{"compound": "adsorbate-free Pt(111)", "system": "one impact of a neutral 4 eV Xe atom, 45° off normal, 0 K slab, initial line of flight 1.31 and 1.61 Å from two Pt atoms of the top layer, depth z positive into the slab from the outermost host atom", "method": "r²SCAN molecular dynamics", "remark": "one trajectory, not a mean", "shortest projectile–atom distance in the 161 fs snapshot [angstrom]": 2.47, "shortest projectile–atom distance in the 173 fs snapshot [angstrom]": 2.48, "shortest projectile–atom distance in the 245 fs snapshot [angstrom]": 3.28, "shortest projectile–atom distance in the 305 fs snapshot [angstrom]": 3.58, "shortest projectile–atom distance in the 335 fs snapshot [angstrom]": 3.86, "shortest projectile–atom distance in the 407 fs snapshot [angstrom]": 4.81}
{"compound": "amorphous InGaZnO₄", "system": "H atom (of a hydroxyl; nearest O at 0.992 and 1.77 Å; its O has Ga at 1.88 Å (which has 4 O), Zn at 2.06 Å (5 O)) at interstitial H (charge +1; as a hydroxyl; nearest metals Zn at 2.3 Å, Ga at 2.4 Å, Zn at 2.8 Å, In at 3.0 Å and Ga at 3.1 Å)", "method": "LAK on r²SCAN geometries", "remark": "such values missed their lab check, which had only other elements; a learned potential made the glass; the structure isn't a minimum in HSE06; includes a lasting rearrangement of the glass", "nuclear quadrupole coupling constant C_Q of ²H [MHz]": 0.217, "electric-field-gradient (EFG) asymmetry η": 0.03}
{"compound": "amorphous In-Zn-O with In:Zn = 1:3", "system": "Zn atom (bonded to 4 O; 3.16 Å from the defect) at an O vacancy (charge +2; the missing O was bonded to 2 In and 2 Zn; nearest metals In at 2.1 Å, Zn at 2.6 Å, Zn at 2.6 Å, In at 2.7 Å and Zn at 3.2 Å)", "method": "LAK on r²SCAN geometries", "remark": "such values missed their lab check; a learned potential made the glass; includes a lasting rearrangement of the glass; the sign means little, as η is near 1", "⁶⁷Zn quadrupole coupling constant (C_Q) [MHz]": 15.6}
{"compound": "hydroxylated monoclinic ZrO2(-111), with 4.5 bridging OH per nm²", "system": "reaction O-H* + Mo(NtBu)2(NMe2)2 → O-Mo(NtBu)2(NMe2)* + HNMe2 (Mo(NtBu)2(NMe2)2 = bis(tert-butylimido)bis(dimethylamido)molybdenum), 1.33 nm² cell", "method": "r²SCAN+rVV10", "remark": "not checked against measurements", "ΔEr for forming the adsorbed products from the non-interacting reactants [eV]": -1.60, "overall reaction energy, separated reactants to separated products [eV]": -1.45, "energy cost of desorbing the volatile by-product [eV]": 0.14}
{"compound": "clean InP(110)", "system": "reaction SiH4(g) → SiH3* + H* (dissociative adsorption; SiH3 goes to the P atom and H to the In atom) at two top atoms that surface each other across a trough (bare In and bare P), 1.47 nm² cell", "method": "r²SCAN+rVV10", "remark": "this method missed its lab check on barriers", "barrier height ΔE‡ referenced to the adsorbed reactant state [eV]": 0.40, "transition-state energy relative to the separated reactants [eV]": 0.04, "reverse barrier height [eV]": 0.39, "overall reaction barrier, taken as the largest uphill energy difference from any earlier to any later state [eV]": 0.40}
{"compound": "amorphous In-Ga-O with In:Ga = 2:1", "system": "O atom (bonded to 1 In and 2 Ga; to 1 In and 3 Ga without the defect; 3.83 Å from the defect) at interstitial H (charge -1; as H on metal; nearest metals In at 1.9 Å, Ga at 2.4 Å, In at 2.6 Å, Ga at 2.9 Å and In at 3.0 Å)", "method": "DFT (r2SCAN)", "remark": "not checked against measurements; a learned potential made the glass; usually not the lowest form at this charge; without the cell's charged background, about 0.2 eV higher per unit of positive charge; with the core hole its sign may differ", "initial-state O 1s core-level shift (CLS) from the mean O binding energy in the defect-free film [eV]": -0.31, "initial-state oxygen 1s core-electron binding energy minus that of the same atom without the defect [eV]": -0.17}
{"compound": "dissociative electron attachment to gas-phase CrF₂ yielding CrF⁻ + F", "method": "ωB97M-V//ωB97X-D3(BJ)", "remark": "not checked against measurements", "thermochemical onset at 0 K [eV]": 4.22}
{"compound": "wurtzite zinc(II) oxide", "system": "V_{O}-mediated C_{O} diffusion, path: the lowest for long-range travel, charge 0", "method": "hybrid DFT (HSE06)", "remark": "not checked against measurements", "diffusion barrier [eV]": 1.98}
{"compound": "amorphous In-Ga-O with In:Ga = 3:1", "system": "O atom (bonded to 3 In; 2.87 Å from the defect) at an O vacancy holding two H (charge 0; as two H on metals; the missing O was bonded to 1 In and 2 Ga; nearest metals Ga at 1.8 Å, In at 2.2 Å, Ga at 2.5 Å, Ga at 2.9 Å and Ga at 3.5 Å)", "method": "HSE06 on r²SCAN geometries", "remark": "such values missed their lab check; a learned potential made the glass", "oxygen-17 quadrupolar coupling C_Q [MHz]": 5.29}
{"compound": "clean RuAl(110) surface", "system": "surface Ru atom (bonded to 6 Al and 4 Ru, and to 2 C of the adsorbate; 0.1 Å above the adsorbate-free surface's top heavy atom; one of 2 alike) beside intact adsorbed HfCp(NMe2)3, surface coverage 1.00 nm⁻²", "method": "RPBE ΔSCF on r²SCAN+rVV10 geometries", "remark": "its lab check passed, but had no case like this; partly dissociated, with a bond stretched by over 18%; at best metastable, as a reacted form is lower", "Ru 3d5/2 relative binding energy (substrate line set to zero) [eV]": 0.24}
{"compound": "sapphire (aluminium oxide)", "system": "interstitial nitrogen atom, charge 0, spin 1/2, about C1 symmetry, nucleus: O with 1 N at 1.31 Å and 1 Al at 1.72 Å, 1.31 Å from the atom with the most spin", "method": "hybrid DFT (HSE06)", "l = 1 component of the spin population in the atom's PAW sphere [electrons]": 0.317}
{"compound": "the gas-phase reaction BiH2(NCO) → BiH2 + NCO", "method": "a collision-limit estimate on ωB97M(2)//PBE0-D3(BJ)", "remark": "not checked against measurements", "upper bound on log10(k∞/s⁻¹) at 200 °C": -13.9, "upper bound on log10(k∞/s⁻¹) at 300 °C": -8.4, "upper bound on log10(k∞/s⁻¹) at 400 °C": -4.5}
{"compound": "interfacial diffusion of C along the Ti-terminated Rh(111)–TiN(111) coincidence boundary", "system": "periodic interface cell with 16:13 surface cells, 13.9° between the lattices, TiN strain -0.4% × -0.4%", "method": "DFT (r2SCAN)", "remark": "this method missed its lab check; an idealized interface", "ΔE(C_i) relative to the most stable C state there [eV]": 0.00}
{"compound": "interstitial O₂ molecule in 1:4:1 amorphous In-Ga-Zn oxide (ratio In:Ga:Zn)", "system": "site next to a void, relaxing at q = 0 to triplet O₂ with one O–In bond of 2.62 Å and no metal bond on the other O", "method": "HSE06 (relaxed in HSE06)", "remark": "a learned potential made the glass; not checked against measurements, and a related check on crystals missed; one site in one model; includes a lasting rearrangement of the glass", "effective U parameter (correlation energy) [eV]": 0.43}
{"compound": "polar orthorhombic (Pca21) HfO2 with Y on 6.25% of the cation sites, Ti on 3.12% of the cation sites and compensating vacancies on 1.56% of the O sites", "system": "stress-free, one quasi-random Hf29Y2TiO63 cell, uniform polarization reversal with oxygen crossing the cation planes, through Pbcm", "method": "r²SCAN+rVV10", "average anion displacement relative to the cations [angstrom]": 0.709, "effective anion charge averaged over the switching path [e]": -2.04}
{"compound": "hydroxylated monoclinic HfO2(-111), with 2.3 terminal OH and 2.3 bridging OH per nm²", "system": "surface Hf atom (bonded to 6 O, and to As of the adsorbate; 1.9 Å below the adsorbate-free surface's top heavy atom) beside intact adsorbed AsH3, coverage 0.76 per nm²", "method": "PBEsol ΔSCF on r²SCAN+rVV10 geometries", "remark": "its lab check passed, but had no case like this; less sure for a transition metal in a compound", "Hf 4f7/2 relative binding energy (substrate line set to zero) [eV]": 0.10}